According to DFT-r2SCAN, NbMoWAl [P4/mmm] (2 + 2 superlattice) has a heat of formation of -0.01 eV per atom.

At the MACE-MPA-0 (machine-learned potential) level, V₂CoIrNi₂Si₆ [Pm, monoclinic] (1 + 1 superlattice) shows a heat of formation of -0.40 eV per atom.